Relaxed structures from a DFT study of Ru(chd)(CO)3 adsorbed on Ru(10-15)

They can include metastable forms and reference structures, such as a clean host or a free molecule. Learned potentials proposed many of the starting structures, and made any amorphous part.

A slab (C9H8O3Ru101), relaxed in rev-vdW-DF2 with the first 50 atoms held:
121
Lattice="14.2115 0 0 -6.4626 11.9131 0 0 0 25" pbc="T T F"
Ru 7.378 0.919 6
Ru 6.086 3.301 6
Ru 4.793 5.684 6
Ru 3.501 8.067 6
Ru 2.208 10.449 6
Ru 0.273 0.148 6.134
Ru -1.02 2.53 6.134
Ru -2.312 4.913 6.134
Ru -3.605 7.296 6.134
Ru -4.897 9.678 6.134
Ru 4.793 1.058 6.803
Ru 3.501 3.441 6.803
Ru 2.208 5.824 6.803
Ru 0.916 8.206 6.803
Ru -0.377 10.589 6.803
Ru 11.899 0.287 6.937
Ru 10.607 2.67 6.937
Ru 9.314 5.053 6.937
Ru 8.022 7.435 6.937
Ru 6.729 9.818 6.937
Ru 2.208 1.198 7.607
Ru 0.916 3.581 7.607
Ru -0.377 5.963 7.607
Ru -1.669 8.346 7.607
Ru -2.962 10.729 7.607
Ru 9.314 0.427 7.741
Ru 8.022 2.81 7.741
Ru 6.729 5.192 7.741
Ru 5.437 7.575 7.741
Ru 4.144 9.957 7.741
Ru -0.377 1.338 8.411
Ru -1.669 3.72 8.411
Ru -2.962 6.103 8.411
Ru -4.254 8.485 8.411
Ru -5.547 10.868 8.411
Ru 6.729 0.567 8.544
Ru 5.437 2.949 8.544
Ru 4.144 5.332 8.544
Ru 2.852 7.714 8.544
Ru 1.559 10.097 8.544
Ru 11.25 1.477 9.214
Ru 9.957 3.86 9.214
Ru 8.665 6.242 9.214
Ru 7.372 8.625 9.214
Ru 6.08 11.008 9.214
Ru 4.144 0.706 9.348
Ru 2.852 3.089 9.348
Ru 1.559 5.471 9.348
Ru 0.267 7.854 9.348
Ru -1.026 10.237 9.348
Ru 8.674 1.623 10.018
Ru 7.38 4.003 10.018
Ru 6.091 6.391 10.016
Ru 4.785 8.761 9.996
Ru 3.502 11.155 10.007
Ru 1.56 0.843 10.137
Ru 0.275 3.23 10.134
Ru -1.018 5.615 10.118
Ru -2.313 7.997 10.121
Ru -3.609 10.382 10.124
Ru 6.072 1.752 10.803
Ru 4.787 4.141 10.797
Ru 3.49 6.522 10.8
Ru 2.205 8.906 10.795
Ru 0.912 11.286 10.796
Ru 13.17 1.009 10.907
Ru 11.871 3.372 10.947
Ru 10.581 5.741 10.937
Ru 8.014 10.464 10.898
Ru 9.289 8.131 10.967
Ru 3.484 1.901 11.621
Ru 0.889 6.649 11.648
Ru -0.407 9.029 11.646
Ru -1.682 11.418 11.628
Ru 10.591 1.118 11.731
Ru 9.288 3.497 11.738
Ru 2.171 4.26 11.65
Ru 8 5.891 11.722
Ru 6.716 8.271 11.727
Ru 5.38 10.619 11.751
Ru -0.431 4.407 12.336
Ru -1.716 6.785 12.331
Ru -2.983 9.168 12.333
Ru 0.878 2.031 12.358
Ru -4.218 11.564 12.443
Ru 7.959 1.242 12.475
Ru 6.672 3.613 12.476
Ru 5.38 6.002 12.475
Ru 4.087 8.383 12.474
Ru 2.797 10.775 12.474
Ru 7.203 11.678 13.047
Ru 12.563 2.225 13.124
Ru 11.282 4.606 13.091
Ru 10.03 6.986 13.139
Ru 4.187 3.841 13.232
Ru 2.892 6.189 13.233
Ru 1.604 8.578 13.23
Ru 8.716 9.368 13.21
Ru 0.328 10.942 13.23
Ru 5.487 1.427 13.276
C 3.023 0.21 14.218
O 4.078 0.664 14.668
C 13.612 0.793 14.765
H 8.544 6.805 14.886
C 9.022 7.808 14.979
Ru -5.243 11.713 14.972
H 6.983 8.61 15.066
H -2.957 9.597 15.07
C 8.043 8.855 15.207
O 12.923 1.66 15.286
H -3.128 7.212 15.441
C -3.937 7.852 15.85
C -3.406 9.277 16.03
C 8.351 9.923 16.15
C 1.512 1.083 16.325
C -4.511 10.216 16.486
H 10.012 7.408 16.83
H -2.587 9.285 16.766
H 7.534 10.299 16.771
O 1.714 1.898 17.119
H -4.335 10.731 17.433
